Mn2N in Pnnm, +2% biaxial strain in the (001) plane by AM05 => near-Fermi-level density of states (DOS, window half-width ≈ 0.2 eV) 0.659 states/eV per atom, spin polarisation near the Fermi level -13.13 %, maximum local spin moment 2.232 Bohr magnetons; vs expt.: unstrained Mn2N (ξ-Fe2N type, Pbcn): ordered moment = 1.4 μB (for Mn, 230 K, neutron diffraction)
InGa6P3As4 in R3m, +3% biaxial strain in the (0001) plane by PET-OMAD-S+D3(BJ) (machine-learned potential) => elastic strain energy 17.95 meV per atom, average in-plane stress (σxx + σyy)/2 (tensile > 0) 4.271 GPa
MoW3Se4Te4 in Cm, #8, +1% uniaxial strain along [100] by r2SCAN+D3(BJ) => longest Mo–neighbour distance in the first coordination sphere 2.715 angstrom, mean transverse normal strain -0.075 %
chalcopyrite ZnGeP2, +2% uniaxial strain along [110] by DFT-PBEsol => elastic strain energy 3.021 meV per atom, uniaxial stress (tension positive) 2.508 GPa
Hf2ZnAl in Pmmm by DFT-PBEsol => enthalpy of formation -0.3 eV/atom
NiCoFe in P3m1, #156, on the lattice of RuCoNi by v2-sregTM => near-Fermi-level density of states (DOS, window half-width ≈ 0.2 eV) 1.071 states/eV per atom, spin polarisation near the Fermi level -71.50 %, maximum local spin moment 2.693 Bohr magnetons
V4Co3CdO12 in Im-3, #204 by DFT-PBEsol (remark: doubtful) => enthalpy of formation -1.8 eV/atom
LiZnGe in P63/mmc by DFT-PBEsol => enthalpy of formation -0.2 eV/atom
SnY2Te4 in Cm, #8, at 0.5 GPa by revM06 => computed Eg^dir 2.547 eV
Sn3TiS6Se2 in C2, #5 by DFT-PBEsol => enthalpy of formation -0.6 eV/atom
Al4Ti2Y in I4/mmm, #139 by MACE-MPA-0 (machine-learned potential) => K0 88 GPa
RhC6N6H3 in P-31m, +2.4% biaxial strain in the (0001) plane by GLLB-SC (remark: doubtful) => me* 1.96 m_0